Ga$_3$P$_3$H$_2$ (R3m, rhombohedral), ultrathin sheet, 1 layer by optB88-vdW -> calculated direct band gap 1.343 eV
tetragonal GeS$_2$ (I-42d, tetragonal) by RPBE -> calculated direct band gap 2.778 eV